ferroelectric orthorhombic HfO₂, Y_Hf-V_O associate, charge 0, spin 1/2, on the O site with 3 Hf at a mean 2.10 Å, about C1 symmetry, nucleus: Hf with 7 O at 2.04 to 2.26 Å, 3.51 Å from the atom with the most spin; r2SCAN on HSE06 geometries (remark: the electron may be partly the host's own); spin density integrated over the atom's Voronoi cell: 0.006 electrons